{"compound": "TlBi₂O₄I", "space_group": "P4/mmm", "method": "vdW-DF-cx", "net magnetic moment μ [μ_B/atom]": 0.0}